Computed values

Task: estimate the PBE result for a neutral vacant tin site (VSn) in a sheet of SnS₂ (stannic sulfide) (tin-rich, 36 atoms/cell) (remark: doubtful: it includes the strain energy of another functional's geometry).
Answer: formation enthalpy 3.59 eV

Task: estimate the PBEsol result for a (1 1 0)-oriented surface of Ba₃Sr (Fm3̄m) (3.4 Å thick film).
Answer: work function φ 2.40 eV

Task: estimate the PBEsol result for AlAsGaIn₂Sb₃ (Amm2).
Answer: cell parameter a 4.388 Å, b 8.827 Å and cell length c 12.46 Å

Task: estimate the PBE result for a neutral O vacancy (site 3 of 3) in Si2GeO6 (C2) (54-atom cell, from the pure elements).
Answer: formation enthalpy 5.10 eV

Q: What does PW91 give for a neutral sulfur-on-selenium antisite (SSe) in Pb₄S₂SeTe (R3m) (referenced to the elemental phases, 32 atoms per supercell, biaxial ε∥ = -2% in (0001)) (remark: doubtful: it includes the strain energy of another functional's geometry)?
A: The formation enthalpy is 0.04 eV.

Task: estimate the BLYP result for cubic Laves phase LaRu₂.
Answer: DOS within ~0.4 eV of EF 1.420 states/eV per atom

Q: What does r2SCAN give for CdO₇Si₂Sn (C2)?
A: The orientationally averaged effective hole mass (harmonic average) is 1.766 m₀.

Task: estimate the PBEsol result for NbO₈SnV₂ (Immm).
Answer: formation enthalpy -2.30 eV per atom

Q: What does SCAN give for Be24HfMn (C2/m) (remark: doubtful: it includes the strain energy of another functional's geometry)?
A: The formation enthalpy is -0.09 eV per atom.

Q: What does PBEsol give for the (010) surface of GeSi2 (Imma) (5.8 Å film, hydrogen-capped)?
A: The ionization potential is 4.55 eV.

Q: What does r2SCAN+D3(BJ) give for HfNbS₄ (P3̄m1)?
A: The DOS within ~0.4 eV of EF is 0.332 states/eV per atom.

Q: What does PBEsol give for an arsenic atom occupying a carbon lattice site (AsC) (site 2 of 5) in 15R-carborundum (site fraction 1/20)?
A: The cell parameter a is 3.117 Å, the cell length c is 38.28 Å, the mean dopant-site bond length (CN = 4) is 2.217 Å and the ΔV/V (per-atom volumes) is 3.698 %.

Task: estimate the PBE+D3(BJ) result for I₂SSb₂Se (Pmc2₁).
Answer: cell parameter a 4.081 Å, b 10.26 Å, cell length c 8.550 Å, mass per unit volume 5.646 g/cm^3, average nearest-neighbour interatomic distance 2.765 Å and average layer-to-layer distance 10.26 Å

Q: What does PBE give for a (112̄0)-oriented surface of CuPt-ordered GaInSb₂ (4.5 Å thick film)?
A: The average nearest-neighbour interatomic distance is 2.695 Å, the film thickness measured between the outermost atomic centers is 3.065 Å and the minimum atomic pair distance r_min is 2.644 Å.

Q: What does PBEsol+D3 give for a (112̄0)-oriented surface of GaInS₃ (R3c) (9.5 Å thick film)?
A: The ionization potential is 6.32 eV.

Task: estimate the r2SCAN result for Ag substituting for Cd in SrCd2PAs (P4mm) (25% Ag).
Answer: calculated maximum gap around the Fermi energy 0.949 eV and calculated occupied-unoccupied gap 0.000 eV